| Formula | Space group | experiment | Functional | Remark | Calculated density [g/cm3] |
|---|---|---|---|---|---|
| rhombohedral TaAlBa2S6 | R-3m, rhombohedral | - | r²SCAN | - | 4.86 |
| RuC4O4 | Ibam | - | r²SCAN+rVV10 | elastically unstable | 2.61 |
| orthorhombic SnY2Se4 | Cmcm, orthorhombic | - | r²SCAN+rVV10 | - | 5.33 |
| tetragonal In4Sc4Y5 | I4/m, tetragonal | - | r²SCAN | elastically unstable | 5.04 |
| orthorhombic Zn2RhCa | Cmcm, orthorhombic | - | r²SCAN | elastically unstable | 6.05 |
| Sc2AlVO6 | R3 | - | r²SCAN+U | - | 4.24 |
| monoclinic Nb2TiO7 | Cm, monoclinic | Nb2TiO7 (monoclinic, C2/m): density 4.34 g/cm³ | r²SCAN | - | 4.28 |
| orthorhombic Zn3Ag4Sc2 | Fmmm, orthorhombic | - | r²SCAN | elastically unstable | 7.79 |
| orthorhombic Fe4Ti3P4 | Immm, orthorhombic | - | r²SCAN | - | 6.09 |
| orthorhombic InZn3La2 | Fmmm, orthorhombic | - | r²SCAN | - | 6.61 |
| rhombohedral As2Se2S | R3m, rhombohedral | - | r²SCAN+rVV10 | - | 5.10 |
| AgPdInF6 | P42nm | - | r²SCAN | - | 5.41 |